First-principles data

H/Al3Ta(110) (adatom, Al-terminated surface, preadsorbed I at 5.7 nm⁻²), 1.4 nm² cell
functional: rev-vdW-DF2
shortest H–Ta bond length between adsorbate and surface: 1.83 angstrom
shortest H–Al bond length between adsorbate and surface: 1.98 angstrom